Calculations on C on O's site near the interface of amorphous SiO$_2$ on amorphous InGaZnO$_4$ (model 2) (d$_{int}$ = 1.7 Å (in a-SiO$_2$, from interface #1)) with DFT (r2SCAN) (remark: one site in one model; shallow levels aren't counted; includes a wider rearrangement of the stack; a more oxidized form may be more stable) yield an equilibrium charge state for E$_F$ = E$_{VBM}$ of a-InGaZnO$_4$ of 4 e.